At the PBE0-D3(BJ) level, gaseous CH2CHNCCH2 shows a molecular dipole moment of 1.12 D, a HOMO energy (E$_{HOMO}$) of -6.89 eV, a theoretical HOMO-LUMO gap of 5.84 eV, a ZPVE of 203.4 kJ mol⁻¹ and a molar entropy in the standard state at 298 K of 305 J/(mol K).
At the harmonic transition-state theory on RPBE//rev-vdW-DF2 level, decomposition of adsorbed SiClCH2CHCH2 to adsorbed CH2CHCH2 and adsorbed SiCl on Co/Si-terminated CoSi2(110) (remark: the surface itself rearranges) shows a log10 of the forward rate constant in s⁻¹ at 200 °C of 1.8, a log10 of the forward rate constant in s⁻¹ at 300 °C of 3.8 and a log10 of the forward rate constant in s⁻¹ at 400 °C of 5.3.
According to PBE0-D3(BJ)//ωB97X-D3(BJ), the gas-phase product complex Sc(N(CH$_{3}$)$_{2}$)2(SiH$_{3}$)·SiH$_{3}$N(CH$_{3}$)$_{2}$ from the silylation Sc(N(CH$_{3}$)$_{2}$)3 + Si$_{2}$H$_{6}$ (S = 0) (remark: not checked against measurements) has a relative enthalpy ΔH at 298 K (isolated reactants taken as zero) of -76.0 kJ mol⁻¹.
At the r2SCAN level, the boron-boron pair ($\mathrm{B_{Ga}}$–$\mathrm{B_{Ga}}$) in alpha-gallium nitride (charge +1, C1 symmetry, local vibrational mode: the 11th highest of 13 found about its light atoms, in a phonon gap) (remark: further local modes may be missing) shows a fraction of the mode's kinetic energy on the defect B atom that is closer to its nearest N of 0.24, a normalized kinetic energy distribution (KED) weight in the mode for a neighboring N atom 1.53 Å away from the defect's B of 0.18, a fractional contribution to the mode's kinetic energy from the larger contributor of 2 nitrogen atoms 1.52 Å from the defect's boron of 0.17, a fraction of the mode's kinetic energy on an N atom 1.52 Å from the defect's B (smaller fraction of 2 such atoms) of 0.17 and an angle between the c axis and the displacement of the defect B atom with the shorter nearest-N distance of 44 deg.
At the r2SCAN on HSE06 geometries level, Hf on Zr's site next to Ti on Zr's site in monoclinic ZrO2 [P21/c] (charge -1, spin 1/2, about C1 symmetry, nucleus: Zr with 7 O at 2.06 to 2.29 Å, 3.43 Å from the atom with the most spin) shows an atomic spin population (Voronoi partitioning) of 0.006 electrons.
At the HSE06 level, Ca on Al's site next to Cl on O's site in α-Al2O3 [R-3c] (charge +1, spin 1/2, about C1 symmetry, nucleus: Al with 6 O at 1.85 to 1.97 Å, 1.87 Å from the atom with the most spin) (remark: the sign means little, as η is near 1) shows a ²⁷Al quadrupolar coupling constant of -1.24 MHz and an EFG asymmetry parameter η of 0.92.
At the r2SCAN+rVV10 on r2SCAN geometries level, an extra Ag atom in hydrogenated amorphous carbon (a-C:H) with 36% H (charge +1, Fermi level at mid-gap, mean over cells' lowest sites) (remark: not checked against measurements; the glass is a bond-switching model) shows a heat of solution relative to bulk Ag of 2.20 eV and a solution energy with a gas-phase Ag atom as reference of -0.97 eV.
At the LAK on r2SCAN geometries level, a Zn atom (bonded to 4 O; 2.91 Å from the defect) at interstitial H (charge +1; as a hydroxyl; nearest metals Zn at 2.3 Å, Zn at 2.5 Å, In at 2.6 Å, In at 2.9 Å and Zn at 2.9 Å) in amorphous In-Zn oxide (In:Zn = 1:3) (remark: such values missed their lab check; a learned potential made the glass; includes a lasting rearrangement of the glass; the sign means little, as η is near 1) shows an electric quadrupole interaction constant C_Q(⁶⁷Zn) of -17.9 MHz.
According to TASK, an O vacancy near the interface of HfO2/SiO2 on Si(001) (model 2) (interface 3, second contact of SiO$_{2}$ with HfO$_{2}$, 1.0 Å into a-SiO$_{2}$, site coordinated by 2 Si) (remark: one site in one model; shallow levels aren't counted) has a most stable charge state over the full Si bandgap of 0.00 e.
According to HSE06-D3(BJ)//r2SCAN+rVV10, the reaction O-AlMe2* + iPrOH → O-AlMe(OiPr)* + CH4 (co-reactant's ligand exchange; following O-H* + AlMe3 → O-AlMe2* + CH4; the grafted Al is bonded to one O and one OH of the surface) on α-cristobalite SiO2(101) with 4.9 single silanols per nm² (1.63 nm² cell) (remark: r2SCAN+rVV10 missed its lab check on barriers) has an E(TS) − E(adsorbed reactants) of 0.94 eV, a relative energy of the TS (separated reactants = 0) of -0.16 eV and a reverse barrier height measured from the adsorbed product state of 1.18 eV.
At the r2SCAN level, an O atom (bonded to 2 In and 2 Ga; 3.26 Å from the defect) at interstitial H (charge +1; as a hydroxyl; nearest metals Ga at 2.4 Å, Zn at 2.5 Å, In at 2.9 Å, Zn at 3.0 Å and Ga at 3.3 Å) in amorphous InGaZnO4 (cooled at 3 K/ps) (remark: such values missed their lab check; a learned potential made the glass; the sign means little, as η is near 1) shows a C_Q (e²qQ/h) of ¹⁷O of 2.41 MHz and an EFG asymmetry parameter η of 0.92.
According to DD-r2SCAN, iron replacing silicon ($\mathrm{Fe_{Si}}$) in β-silicon nitride (lowest-energy structure taken separately for each charge) (remark: the spin is unsure; the supercell may bias an open shell's anisotropy; not checked against measurements) has a lowest eigenvalue of the elastic dipole tensor in charge state 0 (positive for lattice expansion) of 11.1 eV, a P$_{2}$ (q = 0), elastic dipole tensor eigenvalue with P$_{1}$ ≤ P$_{2}$ ≤ P$_{3}$ (positive for expansion) of 11.2 eV and a highest principal component of the elastic dipole tensor, P$_{max}$ (charge state 0, positive for expansion of the host) of 16.6 eV.
According to HSE06, the strontium-vacancy pair ($\mathrm{Sr_{La}}$–$\mathrm{V_{O}}$) in A-type lanthanum oxide (charge 0, spin 1/2, on the O site with 6 La at a mean 2.73 Å, about Cs symmetry, nucleus: La with 7 O at 2.35 to 2.73 Å, 5.52 Å from the atom with the most spin) has an atomic spin population (Voronoi partitioning) of 0.001 electrons.
According to PBEsol on r2SCAN geometries, tantalum replacing vanadium ($\mathrm{Ta_{V}}$) in vanadium nitride [P$\bar{6}$m2, #187] (remark: not checked against measurements) has a solution energy of Ta relative to bulk Ta and bulk V of 0.58 eV.
At the r2SCAN level, an O atom (bonded to 1 Ga and 3 Zn; 3.68 Å from the defect) at interstitial H (charge +1; as a hydroxyl; nearest metals Ga at 2.3 Å, In at 2.6 Å, Ga at 2.8 Å, Ga at 2.8 Å and Ga at 2.9 Å) in amorphous In-Ga-Zn oxide (In:Ga:Zn = 1:2:1) (remark: such values missed their lab check; a learned potential made the glass) shows a C_Q (e²qQ/h) of ¹⁷O of 1.51 MHz and an EFG asymmetry parameter η of 0.09.
According to HSE06 ΔSCF on r2SCAN geometries, an O atom (of a hydroxyl; neighbours Ga at 1.90 Å (which has 4 O), Zn at 2.11 Å (5 O), Zn at 2.14 Å (5 O); H at 1.000 Å; 1.0 Å from the defect) at interstitial H (charge +1; as a hydroxyl; nearest metals Ga at 2.3 Å, Zn at 2.4 Å, Ga at 2.5 Å, Ga at 2.5 Å and Zn at 2.6 Å) in amorphous gallium zinc oxide with an atomic Ga:Zn ratio of 2:1 (remark: a learned potential made the glass; without the cell's charged background, about 0.2 eV higher per unit of positive charge) has a ΔBE(O 1s) relative to the O mean in the defect-free film of 0.71 eV.